Simulation summary

| crystal | symmetry | system | functional | remark | result | lab value |
|---|---|---|---|---|---|---|
| Ga₂La₄O₉ cuspidine | - | - | PBEsol | - | volumetric mass density 5.79 g cm⁻³; energy above the lowest-energy combination of other phases 0 meV per atom | - |
| Hg₃B₂O₆ | R3̄c | atoms: as cut | G₀W₀@r2SCAN | - | quasi-particle gap from single-shot GW 4.60 eV | - |
| Ti₅Si₄ (100) | P4₁2₁2 | - | PBEsol | - | work function φ 4.2 eV | - |
| YAlC | Cmcm | (111) surface | vdW-DF3-opt2 | - | work function φ 3.8 eV | - |
| orthorhombic W₃Lu₂O₁₂ | - | point defect Nᵢ | r²SCAN | - | net spin moment change of the simulation cell after inserting one nitrogen atom 1 μB | - |
| TaIr8As23 | Pm | (110) surface | r²SCAN | may be polar | surface energy σ 1.2 J/m2 | - |
| MnCo3Ge2 | P-3m1 | (10-14) surface | r²SCAN | - | surface energy σ 1.6 J/m2 | - |
| TaIr3Al2 | P4/mmm | (103) surface | learned potential, on a structure that it relaxed and DFT didn't | - | E_ads of CO (MLIP energy and geometry, no DFT relaxation) -1.89 eV | - |
| tetragonal SiS2 | I-42d | gap: HSE06 | the Bethe-Salpeter equation (on r2SCAN's bands) | - | BSE binding energy of the lowest singlet exciton 0.209 eV; energy of the first non-dark singlet exciton relative to the lowest singlet 0.000 meV | - |
| rocksalt BaO (100) | - | - | r²SCAN | - | surface energy σ 0.4 J/m2 | - |
| Ti5TaN6 | C2/m | dilute C solute | r²SCAN | - | enthalpy of solution of C substituting for N -0.91 eV; N-site substitutional solution enthalpy of C at solute saturation 0.07 eV; volume change per C atom substituting for N 1.3 Å3 | - |
| defect chalcopyrite In₂CdTe₄ | I4̄ | - | DD-RSH-CAM with spin-orbit coupling | - | calculated electronic band gap 1.6 eV | band gap = 1.15 eV (indirect) |